[r²SCAN] orthorhombic InAl4S7 (space group Pmn21): S a-axis RMS displacement at 298 K = 0.114 Å, square root of the b-axis mean-square displacement of S at 298 K = 0.120 Å, root-mean-square displacement of sulfur along the c axis at 298 K = 0.117 Å
[r²SCAN] trigonal BaSnTeO6 (space group P312): root-mean-square displacement of oxygen along the c axis at 298 K = 0.099 Å, root-mean-square displacement of oxygen perpendicular to the c axis at 298 K = 0.091 Å
[r²SCAN+rVV10] Ge3Te2Se (space group P3m1): root-mean-square displacement of germanium along the c axis at 298 K = 0.108 Å, root-mean-square displacement of germanium perpendicular to the c axis at 298 K = 0.113 Å, root-mean-square displacement of tellurium along the c axis at 298 K = 0.104 Å, root-mean-square displacement of tellurium perpendicular to the c axis at 298 K = 0.091 Å, root-mean-square displacement of selenium along the c axis at 298 K = 0.106 Å, root-mean-square displacement of selenium perpendicular to the c axis at 298 K = 0.101 Å
[r²SCAN+rVV10] monoclinic Cu2ZnSnTe2Se2 (space group C2): Cu a-axis RMS displacement at 298 K = 0.134 Å, square root of the b-axis mean-square displacement of Cu at 298 K = 0.131 Å, root-mean-square displacement of copper along the c axis at 298 K = 0.130 Å, Zn a-axis RMS displacement at 298 K = 0.119 Å, square root of the b-axis mean-square displacement of Zn at 298 K = 0.121 Å, root-mean-square displacement of zinc along the c axis at 298 K = 0.121 Å
[r²SCAN+rVV10] triclinic CdAlCl4 (space group P-1): Cd a-axis RMS displacement at 298 K = 0.221 Å, square root of the b-axis mean-square displacement of Cd at 298 K = 0.216 Å, root-mean-square displacement of cadmium along the c axis at 298 K = 0.165 Å, Al a-axis RMS displacement at 298 K = 0.156 Å, square root of the b-axis mean-square displacement of Al at 298 K = 0.156 Å, root-mean-square displacement of aluminum along the c axis at 298 K = 0.167 Å
[r²SCAN] tetragonal Cu2FeInSe4 (space group I-42m): root-mean-square displacement of selenium along the c axis at 298 K = 0.104 Å, root-mean-square displacement of selenium perpendicular to the c axis at 298 K = 0.107 Å
[r²SCAN+rVV10] orthorhombic ordered Mg0.5Zn0.5Se (space group Pmn21): Mg a-axis RMS displacement at 298 K = 0.121 Å, square root of the b-axis mean-square displacement of Mg at 298 K = 0.118 Å, root-mean-square displacement of magnesium along the c axis at 298 K = 0.124 Å, Zn a-axis RMS displacement at 298 K = 0.119 Å, square root of the b-axis mean-square displacement of Zn at 298 K = 0.118 Å
[r²SCAN+rVV10] MgGa2TeSe3 (space group P1): Te a-axis RMS displacement at 298 K = 0.109 Å, square root of the b-axis mean-square displacement of Te at 298 K = 0.109 Å, root-mean-square displacement of tellurium along the c axis at 298 K = 0.116 Å, Se a-axis RMS displacement at 298 K = 0.111 Å, square root of the b-axis mean-square displacement of Se at 298 K = 0.111 Å, root-mean-square displacement of selenium along the c axis at 298 K = 0.106 Å
[r²SCAN+U] triclinic CaVF6 (space group P-1): Ca a-axis RMS displacement at 298 K = 0.142 Å, square root of the b-axis mean-square displacement of Ca at 298 K = 0.138 Å, root-mean-square displacement of calcium along the c axis at 298 K = 0.126 Å, V a-axis RMS displacement at 298 K = 0.125 Å, square root of the b-axis mean-square displacement of V at 298 K = 0.124 Å, root-mean-square displacement of vanadium along the c axis at 298 K = 0.113 Å
[r²SCAN] monoclinic AgGe2As3 (space group Cc): As a-axis RMS displacement at 298 K = 0.101 Å, square root of the b-axis mean-square displacement of As at 298 K = 0.101 Å, root-mean-square displacement of arsenic along the c axis at 298 K = 0.106 Å
[r²SCAN] orthorhombic CdGeAsP (space group I212121): As a-axis RMS displacement at 298 K = 0.094 Å, square root of the b-axis mean-square displacement of As at 298 K = 0.095 Å, root-mean-square displacement of arsenic along the c axis at 298 K = 0.097 Å, P a-axis RMS displacement at 298 K = 0.093 Å, square root of the b-axis mean-square displacement of P at 298 K = 0.092 Å, root-mean-square displacement of phosphorus along the c axis at 298 K = 0.099 Å
[r²SCAN+U] BaCrAsO6 (space group P312): root-mean-square displacement of oxygen along the c axis at 298 K = 0.094 Å, root-mean-square displacement of oxygen perpendicular to the c axis at 298 K = 0.090 Å
[r²SCAN] CdZn2S3 (space group Cc): Cd a-axis RMS displacement at 298 K = 0.117 Å, square root of the b-axis mean-square displacement of Cd at 298 K = 0.116 Å, root-mean-square displacement of cadmium along the c axis at 298 K = 0.120 Å, Zn a-axis RMS displacement at 298 K = 0.107 Å, square root of the b-axis mean-square displacement of Zn at 298 K = 0.107 Å, root-mean-square displacement of zinc along the c axis at 298 K = 0.108 Å
[r²SCAN] CuZn2MnS4 (space group I-42m): root-mean-square displacement of copper along the c axis at 298 K = 0.106 Å, root-mean-square displacement of copper perpendicular to the c axis at 298 K = 0.125 Å, root-mean-square displacement of zinc along the c axis at 298 K = 0.111 Å, root-mean-square displacement of zinc perpendicular to the c axis at 298 K = 0.114 Å, root-mean-square displacement of manganese along the c axis at 298 K = 0.099 Å, root-mean-square displacement of manganese perpendicular to the c axis at 298 K = 0.113 Å
[r²SCAN] triclinic ZnGa2Se3S (space group P1): Se a-axis RMS displacement at 298 K = 0.097 Å, square root of the b-axis mean-square displacement of Se at 298 K = 0.098 Å, root-mean-square displacement of selenium along the c axis at 298 K = 0.098 Å, S a-axis RMS displacement at 298 K = 0.101 Å, square root of the b-axis mean-square displacement of S at 298 K = 0.098 Å, root-mean-square displacement of sulfur along the c axis at 298 K = 0.094 Å
[r²SCAN] monoclinic NaZn(CO3)(OH) (space group Pc): Na a-axis RMS displacement at 298 K = 0.142 Å, square root of the b-axis mean-square displacement of Na at 298 K = 0.125 Å, root-mean-square displacement of sodium along the c axis at 298 K = 0.148 Å, Zn a-axis RMS displacement at 298 K = 0.102 Å, square root of the b-axis mean-square displacement of Zn at 298 K = 0.107 Å, root-mean-square displacement of zinc along the c axis at 298 K = 0.114 Å
[r²SCAN] Cu2HgSiTeS3 (space group Cm): square root of the b-axis mean-square displacement of Cu at 298 K = 0.132 Å, square root of the b-axis mean-square displacement of Hg at 298 K = 0.185 Å
[r²SCAN] monoclinic Mn2RhSe4 (space group Cm): Mn a-axis RMS displacement at 298 K = 0.105 Å, square root of the b-axis mean-square displacement of Mn at 298 K = 0.115 Å, root-mean-square displacement of manganese along the c axis at 298 K = 0.109 Å, Rh a-axis RMS displacement at 298 K = 0.094 Å, square root of the b-axis mean-square displacement of Rh at 298 K = 0.074 Å, root-mean-square displacement of rhodium along the c axis at 298 K = 0.079 Å
[r²SCAN] monoclinic MgBeSe2 (space group Cm): Mg a-axis RMS displacement at 298 K = 0.113 Å, square root of the b-axis mean-square displacement of Mg at 298 K = 0.112 Å, root-mean-square displacement of magnesium along the c axis at 298 K = 0.105 Å, Be a-axis RMS displacement at 298 K = 0.102 Å, square root of the b-axis mean-square displacement of Be at 298 K = 0.109 Å, root-mean-square displacement of beryllium along the c axis at 298 K = 0.105 Å
[r²SCAN] Cu2HgGeSe2S2 (space group Fmm2): Ge a-axis RMS displacement at 298 K = 0.095 Å, square root of the b-axis mean-square displacement of Ge at 298 K = 0.092 Å, root-mean-square displacement of germanium along the c axis at 298 K = 0.091 Å, Se a-axis RMS displacement at 298 K = 0.111 Å, square root of the b-axis mean-square displacement of Se at 298 K = 0.100 Å, root-mean-square displacement of selenium along the c axis at 298 K = 0.102 Å
[r²SCAN+rVV10] rhombohedral ZrP2Se6 (space group R3): root-mean-square displacement of zirconium along the c axis at 298 K = 0.127 Å, root-mean-square displacement of zirconium perpendicular to the c axis at 298 K = 0.100 Å, root-mean-square displacement of phosphorus along the c axis at 298 K = 0.110 Å, root-mean-square displacement of phosphorus perpendicular to the c axis at 298 K = 0.103 Å, root-mean-square displacement of selenium along the c axis at 298 K = 0.130 Å, root-mean-square displacement of selenium perpendicular to the c axis at 298 K = 0.121 Å
[r²SCAN] monoclinic BaGa2O4 (space group Cc): O a-axis RMS displacement at 298 K = 0.112 Å, square root of the b-axis mean-square displacement of O at 298 K = 0.106 Å, root-mean-square displacement of oxygen along the c axis at 298 K = 0.099 Å
[r²SCAN] hexagonal TeO3 (space group P6322): root-mean-square displacement of tellurium along the c axis at 298 K = 0.045 Å, root-mean-square displacement of tellurium perpendicular to the c axis at 298 K = 0.049 Å, root-mean-square displacement of oxygen along the c axis at 298 K = 0.073 Å, root-mean-square displacement of oxygen perpendicular to the c axis at 298 K = 0.069 Å
[r²SCAN] SrAl2As2O7 (space group R32): root-mean-square displacement of oxygen along the c axis at 298 K = 0.118 Å, root-mean-square displacement of oxygen perpendicular to the c axis at 298 K = 0.107 Å